DFT results

Formula; Symmetry; System; Theory; Remark; Result
tetragonal Ag8Ge; I4/mmm, no. 139; (100) slab, 4.3 Å thick layer; DFT-PBEsol; doubtful; density of states within about 0.2 eV of the Fermi level 0.413 states/eV per atom
Mn3Sb; -; (111) film, about 9 Å thick, with Ni for the outermost Mn; DFT-r2SCAN; -; "density of states within about 0.2 eV of the Fermi level 0.820 states/eV per atom; spin polarisation near the Fermi level -17.62 %; largest spin moment on one atom 3.200 μB"
hexagonal Ag3Cu; P6_3/mmc, no. 194; -; WC; -; density of states within about 0.2 eV of the Fermi level 0.305 states/eV per atom
trigonal HfNi2As2; P-3m1, no. 164; -; HISS; -; density of states within about 0.2 eV of the Fermi level 0.324 states/eV per atom